{"formula": "stibnite Sb2S3", "sg": "Pnma, #62", "case": "Cd replacing Sb, 4c site, 6-fold coordinated by sulfur, average site–S distance 2.84 Å", "xc": "DD-RSH-CAM", "remark": "this method missed its lab check", "most positive stable charge state [e]": 1, "lowest stable defect charge state [e]": -1}
{"formula": "YAG (Y3Al5O12)", "sg": "Ia-3d, #230", "case": "Sc replacing Y", "xc": "hybrid DFT (HSE06)", "remark": "the carriers may be the host's own; a charge may not be stable", "most positive stable charge state [e]": 2, "lowest stable defect charge state [e]": -1}
{"formula": "GaAl3P4", "sg": "P-43m, #215", "case": "Nb replacing Al, ordered alloy", "xc": "hybrid DFT (HSE06)", "remark": "a charge may not be stable", "most positive stable charge state [e]": 2}
{"formula": "PbZrO3", "sg": "Pbam, #55", "case": "Ge replacing Zr", "xc": "hybrid DFT (HSE06)", "remark": "a charge may not be stable; the carriers may be the host's own; a further charge may be stable", "most positive stable charge state [e]": 4}
{"formula": "c-BAs", "case": "Ir replacing B", "xc": "DD-RSH-CAM", "remark": "a charge may not be stable", "most positive stable charge state [e]": 2}
{"formula": "rhombohedral Bi2Te3", "case": "Ta replacing Bi", "xc": "r2SCAN+rVV10 with HSE06 band edges", "remark": "a further charge may be stable; this method missed its lab check", "most positive stable charge state [e]": 2, "lowest stable defect charge state [e]": 0.00}
{"formula": "Ga3AlP4", "sg": "P-43m, #215", "case": "Cd replacing Al, ordered alloy", "xc": "r2SCAN with HSE06 band edges", "remark": "a further charge may be stable; this method missed its lab check", "most positive stable charge state [e]": 0.00, "lowest stable defect charge state [e]": -1}
{"formula": "1T-HfS2", "sg": "P-3m1", "case": "Co on Hf's site", "xc": "r2SCAN+rVV10 with HSE06 band edges", "remark": "this method missed its lab check", "most positive stable charge state [e]": 0.00}
{"formula": "InAl3P4", "sg": "P-43m, #215", "case": "Ba replacing In, ordered alloy", "xc": "r2SCAN with HSE06 band edges", "remark": "a further charge may be stable; this method missed its lab check", "most positive stable charge state [e]": 1, "lowest stable defect charge state [e]": -1}
{"formula": "Al8SbAs7", "sg": "F-43m", "case": "F on As's site, an ordered alloy, on the 24g site with 4 Al neighbours at a mean 2.47 Å", "xc": "DD-RSH-CAM", "most positive stable charge state [e]": 2, "lowest stable defect charge state [e]": 0.00}
{"formula": "zinc-blende ZnS", "sg": "F-43m, #216", "case": "Si replacing Zn", "xc": "hybrid DFT (HSE06)", "most positive stable charge state [e]": 2, "lowest stable defect charge state [e]": 0.00}
{"formula": "Mg3CdTe4", "sg": "P-43m, #215", "case": "I replacing Te, ordered alloy", "xc": "hybrid DFT (HSE06)", "remark": "a further charge may be stable; this method missed its lab check", "most positive stable charge state [e]": 1, "lowest stable defect charge state [e]": -1}
{"formula": "alpha-GeSe", "sg": "Pnma", "case": "Si on Se's site", "xc": "DD-RSH-CAM", "remark": "a further charge may be stable", "most positive stable charge state [e]": 2}
{"formula": "luzonite-type Ga3AlAs4", "case": "Br replacing As, ordered alloy", "xc": "r2SCAN with HSE06 band edges", "remark": "a further charge may be stable", "most positive stable charge state [e]": 2, "lowest stable defect charge state [e]": 0.00}
{"formula": "GaAlSb2", "sg": "P-4m2, #115", "case": "P replacing Ga, ordered alloy", "xc": "DD-RSH-CAM", "remark": "a charge may not be stable", "most positive stable charge state [e]": 2}
{"formula": "Bi-for-Mo substitution in a freestanding 2H-phase MoSe2 monolayer", "xc": "hybrid DFT (HSE06)", "maximum stable charge state [e]": 1, "lowest thermodynamically stable charge state [e]": -1}